DFT results

WMoS4 in Pmmn, no. 59 by LDA (remark: doubtful: it includes the strain energy of another functional's geometry) → formation energy -1.1 eV atom⁻¹
NbTiO4 (100) surface in I-4m2, no. 119, 7.9-Å-thick slab by revPBE (remark: doubtful) → DOS within ~0.2 eV of EF 0.271 states/eV per atom
AlN in F-43m, (110) surface, 6.2 Å film by PBE0@PBE → IP 7.0 eV [lab value: AlN (P63mc): ionisation energy 9.5 eV (air-exposed epitaxial film, unchanged after sputter and anneal, synchrotron ARUPS)]
TiMoCu2 in Pmn21 by PET-OMat-S (machine-learned potential) → formation energy 0.1 eV atom⁻¹